Simulation summary

At the r2SCAN+rVV10 level, a MgAg(110) [Pm-3m]/GaAs(110) [F-43m] stack (remark: this method failed a lab check: work of separation) shows an interfacial work of separation of 1.29 J m⁻². According to r2SCAN+rVV10, an AlGaAs2(112) [P-4m2] [zincblende (110)]/Ga7Te10(01-12) [R32] stack has an interfacial work of separation of 0.607 J m⁻², a shortest interatomic distance across the interface of 2.40 Å and a dipole-induced potential shift at the interface of -0.268 eV. According to r2SCAN+rVV10, R3m BaTiO3(11-20) on Pm-3m BaSnO3(110) has an interfacial work of separation of 3.03 J m⁻², a shortest interatomic distance across the interface of 2.04 Å and a dipole-induced potential shift at the interface of -0.451 eV. At the r2SCAN+rVV10 level, Cu(111) on a TiO2-terminated BaTiO3(001) substrate (remark: this method failed a lab check: a work of adhesion's change between two substrates) shows an interfacial work of separation of 1.18 J m⁻², a work of adhesion (limited to the metal's work of cohesion) of 1.18 J m⁻² and a wetting angle θ of 111 degrees. At the r2SCAN+rVV10 level, Fm-3m Xe(111) on P-3m1 SrMg2Bi2(0001) shows an interfacial work of separation of 0.155 J m⁻², a shortest interatomic distance across the interface of 3.54 Å and a dipole-induced potential shift at the interface of -0.333 eV. At the r2SCAN+rVV10 level, P63/mmc WS2(0001) on R-3m Bi2GeTe4(0001) shows an interfacial work of separation of 0.258 J m⁻², a shortest interatomic distance across the interface of 3.48 Å and a dipole-induced potential shift at the interface of 0.0505 eV. According to r2SCAN+rVV10, P-3m1 ZrS2(0001) on P21/c Ba2TiO4(001) has an interfacial work of separation of 0.325 J m⁻², a shortest interatomic distance across the interface of 3.19 Å and a dipole-induced potential shift at the interface of 0.923 eV. At the r2SCAN+rVV10 level, a MgF2(110) [P42/mnm]/Nb2O5(100) [C2/c] stack shows an interfacial work of separation of 0.797 J m⁻², a shortest interatomic distance across the interface of 2.09 Å and a dipole-induced potential shift at the interface of 0.453 eV. According to r2SCAN+rVV10, Pmmn Cu3Al(001) on P63/mmc Ru(10-11) has an interfacial work of separation of 4.31 J m⁻², a shortest interatomic distance across the interface of 2.45 Å and a Φ(Cu3Al) − Φ(Ru) of -0.702 eV. According to r2SCAN+rVV10, C2/c SnNb2O6(100) on P63/mmc WSe2(0001) has an interfacial work of separation of 0.213 J m⁻², a shortest interatomic distance across the interface of 3.52 Å and a dipole-induced potential shift at the interface of -0.00666 eV. At the r2SCAN+rVV10 level, an InSe(0001) [R3m]/BeTe(110) [F-43m] stack, coincidence cell 3 shows an interfacial work of separation of 0.174 J m⁻², a shortest interatomic distance across the interface of 3.65 Å and a dipole-induced potential shift at the interface of 0.0933 eV. According to r2SCAN+rVV10, a Hf(0001) [P63/mmc]/MoP(0001) [P-6m2] stack, coincidence cell 4 has an interfacial work of separation of 5.36 J m⁻², a shortest interatomic distance across the interface of 2.57 Å and a Φ(Hf) − Φ(MoP) of -1.20 eV.